Calculated properties

* ScCo3GeC (space group P6/mmm): r²SCAN (remark: metallic, and in good metals electrons carry most of the heat) ratio of bulk modulus to shear modulus 1.96, speed of longitudinal sound waves 6.93 km s⁻¹, transverse wave speed cT 3.82 km s⁻¹, average sound velocity 4.26 km s⁻¹, Debye temperature 562 K, minimum phonon thermal conductivity 1.6 W/mK
* MgBeSn2As4 (space group I-4): r2SCAN+rVV10 shifted to the HSE06 gap theoretical onset–gap separation (E_onset − E_gap) 0.09 eV, photon energy at which the direct absorption coefficient reaches 10 μm⁻¹ 2.20 eV, linear absorption coefficient (direct transitions, 589 nm) 7.9 per μm, ideal solar conversion efficiency of a 0.5 micron thick PV cell without phonon-assisted absorption 30.4 %
* Ti5C3As2 (space group R-3m): r²SCAN CIE L* 75, a* 3, b* 1, C* 3
* Te (space group C2/m): r2SCAN+rVV10 unscreened intraband plasma energy 2.96 eV, smallest principal value of unscreened ħω_p 1.83 eV, lowest plasmon frequency 5.28 eV, −ε1/ε2 at 633 nm 3.6, fraction of incident sunlight absorbed by an opaque specimen 10 %, luminous transmittance of a 10 nm thick film 22 %